cluster of 3 Ru atoms on the 2×1-reconstructed Si(100) surface with one Cl adsorbed on each dimer atom, putative ground state, reactive adsorption included by r2SCAN+rVV10 (remark: this method missed its lab check; an atom lies within the surface; may include a change of the surface itself; it reacts with the surface, and a lower structure may well be missing) => E_b = [n E_adatom/slab − E_cluster/slab − (n − 1) E_slab]/n 0.56 eV
manganese cluster (n = 6) on a bare WC(0001) substrate with an tungsten-terminated surface, most stable configuration found, no reaction with the surface by r2SCAN+rVV10 (remark: this method missed its lab check; a larger cell may hold a lower, longer shape) => E_b = [n E_adatom/slab − E_cluster/slab − (n − 1) E_slab]/n 0.40 eV, binding energy of one atom to the rest of the adsorbed cluster, relative to an isolated adatom (positive if bound) 0.74 eV, E_b/n relative to isolated gas-phase atoms (positive = bound) 3.46 eV, fragmentation energy into adsorbed clusters of 4 and 2 atoms 1.13 eV, fragmentation energy into adsorbed clusters of 3 and 3 atoms 0.74 eV
cluster of 4 platinum atoms on an octahedrally coordinated (1T) PtSe₂ monolayer, most stable configuration found, no reaction with the surface by r2SCAN+rVV10 (remark: this method missed its lab check; rests on an intact structure that is metastable against reacting with the surface) => E_b = [n E_adatom/slab − E_cluster/slab − (n − 1) E_slab]/n 0.97 eV, binding energy of one atom to the rest of the adsorbed cluster, relative to an isolated adatom (positive if bound) 1.87 eV, formation energy per atom with respect to bulk metal 2.02 eV, E_b/n relative to isolated gas-phase atoms (positive = bound) 4.09 eV, fragmentation energy into adsorbed clusters of 2 and 2 atoms 2.41 eV
adsorbed manganese cluster of 2 atoms on clean TaC(100), most stable configuration found, no reaction with the surface by PBEsol (remark: the same calculation in r2SCAN+rVV10 missed its lab check) => E_b = [n E_adatom/slab − E_cluster/slab − (n − 1) E_slab]/n 0.56 eV, binding energy of one atom to the rest of the adsorbed cluster, relative to an isolated adatom (positive if bound) 1.12 eV, E_b/n relative to isolated gas-phase atoms (positive = bound) 3.16 eV
2-atom W cluster on the clean buckled-dimer Ge(100)-p(2×2) surface, putative ground state, reactive adsorption included by r2SCAN+rVV10 (remark: this method missed its lab check; may include a change of the surface itself; an atom lies within the surface; the lowest form lies wholly beneath the top layer; it reacts with the surface, and a lower structure may well be missing) => E_b = [n E_adatom/slab − E_cluster/slab − (n − 1) E_slab]/n -0.04 eV, formation energy per atom with respect to bulk metal 2.00 eV, E_b/n relative to isolated gas-phase atoms (positive = bound) 6.35 eV
cluster of 4 iron atoms on the otherwise adsorbate-free (110) face of rutile TiO₂, most stable configuration found, no reaction with the surface by PBEsol (remark: the same calculation in r2SCAN+rVV10 missed its lab check; depends on the slab's thickness) => E_b = [n E_adatom/slab − E_cluster/slab − (n − 1) E_slab]/n 0.52 eV, binding energy of one atom to the rest of the adsorbed cluster, relative to an isolated adatom (positive if bound) 1.09 eV, formation energy per atom with respect to bulk metal 1.78 eV, E_b/n relative to isolated gas-phase atoms (positive = bound) 3.88 eV, fragmentation energy into adsorbed clusters of 2 and 2 atoms 1.85 eV
a 5-atom Zn cluster on bare RuO2(110), lowest form found, unreacted with the surface by PBEsol (remark: the same calculation in r2SCAN+rVV10 missed its lab check; the slab's magnetism may be an artefact) => E_b = [n E_adatom/slab − E_cluster/slab − (n − 1) E_slab]/n 0.45 eV, binding energy of one atom to the rest of the adsorbed cluster, relative to an isolated adatom (positive if bound) 0.37 eV, formation energy per atom with respect to bulk metal -0.07 eV, E_b/n relative to isolated gas-phase atoms (positive = bound) 1.65 eV, fragmentation energy into adsorbed clusters of 3 and 2 atoms -0.28 eV
a 3-atom Zn cluster on 4H-SiC(0001), with one H on each top Si atom, lowest form found, unreacted with the surface by PBEsol (remark: the same calculation in r2SCAN+rVV10 missed its lab check) => E_b = [n E_adatom/slab − E_cluster/slab − (n − 1) E_slab]/n 0.24 eV, binding energy of one atom to the rest of the adsorbed cluster, relative to an isolated adatom (positive if bound) 0.55 eV, formation energy per atom with respect to bulk metal 1.30 eV, E_b/n relative to isolated gas-phase atoms (positive = bound) 0.28 eV
supported Zn_5 cluster on bare θ-TaN(0001), Ta-terminated, most stable configuration found, no reaction with the surface by RPBE (remark: the same calculation in r2SCAN+rVV10 missed its lab check; a larger cell may hold a lower, longer shape) => E_b = [n E_adatom/slab − E_cluster/slab − (n − 1) E_slab]/n -0.05 eV, binding energy of one atom to the rest of the adsorbed cluster, relative to an isolated adatom (positive if bound) -0.06 eV, formation energy per atom with respect to bulk metal -0.61 eV, E_b/n relative to isolated gas-phase atoms (positive = bound) 1.35 eV, fragmentation energy into adsorbed clusters of 3 and 2 atoms -0.03 eV
a 4-atom Ti cluster on monolayer MoS2, lowest form found, unreacted with the surface by r2SCAN+rVV10 (remark: this method missed its lab check; the intact adatom is only metastable; rests on an intact structure that is metastable against reacting with the surface) => E_b = [n E_adatom/slab − E_cluster/slab − (n − 1) E_slab]/n 1.04 eV, binding energy of one atom to the rest of the adsorbed cluster, relative to an isolated adatom (positive if bound) 0.83 eV
Mg2/Ag(111), most stable configuration found, no reaction with the surface by RPBE (remark: the same calculation in r2SCAN+rVV10 missed its lab check) => E_b = [n E_adatom/slab − E_cluster/slab − (n − 1) E_slab]/n 0.07 eV, binding energy of one atom to the rest of the adsorbed cluster, relative to an isolated adatom (positive if bound) 0.13 eV, formation energy per atom with respect to bulk metal 0.37 eV, E_b/n relative to isolated gas-phase atoms (positive = bound) 0.96 eV
a 3-atom Re cluster on Pt(111), lowest form found, unreacted with the surface by r2SCAN+rVV10 (remark: this method missed its lab check; the program warned about an electronic state) => E_b = [n E_adatom/slab − E_cluster/slab − (n − 1) E_slab]/n 0.84 eV, binding energy of one atom to the rest of the adsorbed cluster, relative to an isolated adatom (positive if bound) 1.53 eV, formation energy per atom with respect to bulk metal 1.91 eV, E_b/n relative to isolated gas-phase atoms (positive = bound) 6.05 eV
adsorbed Zn_3 cluster on the clean (001) surface of C54-type TiSi₂, putative ground state, reactive adsorption included by RPBE (remark: the same calculation in r2SCAN+rVV10 missed its lab check; may include a change of the surface itself; it reacts with the surface, and a lower structure may well be missing; the thin slab distorts; the surface is metastable, as it has a lower form) => E_b = [n E_adatom/slab − E_cluster/slab − (n − 1) E_slab]/n -0.16 eV
supported 5-atom Zn cluster on hydroxylated m-HfO₂(-111) bearing 2.3 terminal and 2.3 bridging OH groups per square nanometre, most stable configuration found, no reaction with the surface by PBEsol (remark: the same calculation in r2SCAN+rVV10 missed its lab check) => E_b = [n E_adatom/slab − E_cluster/slab − (n − 1) E_slab]/n 0.31 eV, binding energy of one atom to the rest of the adsorbed cluster, relative to an isolated adatom (positive if bound) 0.49 eV, formation energy per atom with respect to bulk metal 0.95 eV, E_b/n relative to isolated gas-phase atoms (positive = bound) 0.63 eV, fragmentation energy into adsorbed clusters of 3 and 2 atoms 1.09 eV
a 3-atom Ru cluster on Mo(110), with half a layer of O in threefold hollows (2×1), lowest form found, including any reaction with the surface by RPBE (remark: the same calculation in r2SCAN+rVV10 missed its lab check; may include a change of the surface itself; it reacts with the surface, and a lower structure may well be missing) => E_b = [n E_adatom/slab − E_cluster/slab − (n − 1) E_slab]/n 0.12 eV
2-atom Fe cluster on β-Si₃N₄(10-10) with 4.5 NH₂ and 4.5 NH per nm², most stable configuration found, no reaction with the surface by HSE06+D3(BJ)//r2SCAN+rVV10 (remark: the same calculation in r2SCAN+rVV10 missed its lab check; may include a change of the surface itself; rests on an intact structure that is metastable against reacting with the surface; the program warned about an electronic state; the flat form isn't level) => E_b = [n E_adatom/slab − E_cluster/slab − (n − 1) E_slab]/n 0.13 eV, binding energy of one atom to the rest of the adsorbed cluster, relative to an isolated adatom (positive if bound) 0.26 eV
3-atom Rh cluster on TiN(111) terminated by a complete F layer at the positions of the next N layer, putative ground state, reactive adsorption included by RPBE (remark: the same calculation in r2SCAN+rVV10 missed its lab check; it reacts with the surface, and a lower structure may well be missing; an idealized termination) => E_b = [n E_adatom/slab − E_cluster/slab − (n − 1) E_slab]/n -0.11 eV
a 5-atom Mg cluster on α-cristobalite SiO2(101) with 4.9 single silanols per nm², lowest form found, unreacted with the surface by PBEsol (remark: the same calculation in r2SCAN+rVV10 missed its lab check; may include a change of the surface itself) => E_b = [n E_adatom/slab − E_cluster/slab − (n − 1) E_slab]/n 0.48 eV, binding energy of one atom to the rest of the adsorbed cluster, relative to an isolated adatom (positive if bound) 0.56 eV, formation energy per atom with respect to bulk metal 1.05 eV, E_b/n relative to isolated gas-phase atoms (positive = bound) 0.66 eV, fragmentation energy into adsorbed clusters of 3 and 2 atoms 1.63 eV
Al4 cluster adsorbed on monolayer MoTe₂, most stable configuration found, no reaction with the surface by HSE06+D3(BJ)//r2SCAN+rVV10 (remark: the same calculation in r2SCAN+rVV10 missed its lab check) => E_b = [n E_adatom/slab − E_cluster/slab − (n − 1) E_slab]/n 0.41 eV, E_b/n relative to isolated gas-phase atoms (positive = bound) 2.24 eV, fragmentation energy into adsorbed clusters of 2 and 2 atoms 1.52 eV
adsorbed bismuth cluster of 3 atoms on clean TiC(100), most stable configuration found, no reaction with the surface by RPBE (remark: the same calculation in r2SCAN+rVV10 missed its lab check) => E_b = [n E_adatom/slab − E_cluster/slab − (n − 1) E_slab]/n 0.51 eV, binding energy of one atom to the rest of the adsorbed cluster, relative to an isolated adatom (positive if bound) 0.49 eV, E_b/n relative to isolated gas-phase atoms (positive = bound) 2.17 eV
4-atom Pd nanocluster on the clean (10-10) face of wurtzite-type ZnO, most stable configuration found, no reaction with the surface by HSE06+D3(BJ)//r2SCAN+rVV10 (remark: the same calculation in r2SCAN+rVV10 missed its lab check) => E_b = [n E_adatom/slab − E_cluster/slab − (n − 1) E_slab]/n 0.63 eV, E_b/n relative to isolated gas-phase atoms (positive = bound) 2.39 eV, fragmentation energy into adsorbed clusters of 2 and 2 atoms 1.58 eV